Calculated properties

crystal, symmetry, system, functional, mean distance from Ge to its 12 nearest neighbours [Å], mean distance from Si to its 12 nearest neighbours [Å]
ordered Cu3Si0.5Ge0.5, P21/m, 2/2 SL, r²SCAN, 2.583, 2.555